Computed values

Q: What does r2SCAN on HSE06 geometries give for the W interstitial (W(i)) in monoclinic hafnium oxide (charge -1, spin 1/2, about C1 symmetry, nucleus: O with 3 Hf at 2.10 to 2.17 Å and 1 W at 2.17 Å, 2.17 Å from the atom with the most spin)?
A: The ¹⁷O nuclear quadrupole coupling e²Qq/h is -2.15 MHz and the net spin within the atom's Voronoi cell is 0.021 electrons.

Q: What does r2SCAN with half a core hole give for an O atom (neighbours Ga at 1.84 Å (which has 5 O), Zn at 1.92 Å (4 O), In at 2.10 Å (5 O)) in amorphous InGaZnO4 cooled from the melt at 270 K/ps (pristine, quenched model 3, 1 eV broadening, energies calibrated against the measured ZnO peak) (remark: not checked against measurements; a learned potential made the glass)?
A: The O K-edge absorption cross section at the 1st of 3 peaks is 1.28 Mb, the maximum cross-section σ_max of O K-edge absorption peak 2 of 3 is 0.72 Mb and the peak absorption cross section σ_peak at the oxygen K edge (3rd peak out of 3) is 0.51 Mb.

Task: estimate the scalar-relativistic r2SCAN result for an isolated Co⁰–Cd⁰ atom pair (zero of energy at infinitely separated atoms, lowest electronic state obtained) (remark: not checked against measurements; r2SCAN's free Co atom has a configuration that isn't the lowest in CCSD(T)).
Answer: interaction potential at an internuclear distance of 1 Å 144.2 eV, interaction potential at an internuclear distance of 1.1 Å 93.73 eV, interaction potential at an internuclear distance of 1.2 Å 60.85 eV, interaction potential at an internuclear distance of 1.3 Å 39.51 eV, interaction potential at an internuclear distance of 1.4 Å 25.84 eV and interaction potential at an internuclear distance of 1.5 Å 16.65 eV

Q: What does GGA-PBEsol give for a 4-atom Rh cluster on bare β-Mo2N(001) (lowest-lying isomer found, unreacted with the support) (remark: the same calculation in r2SCAN+rVV10 missed its lab check; rests on an intact structure that is metastable against reacting with the surface)?
A: The reaction energy for cluster(N) → cluster(N−1) + isolated adatom, all adsorbed is 0.42 eV and the reaction energy for dissociation into adsorbed fragments of 2 and 2 atoms is 1.41 eV.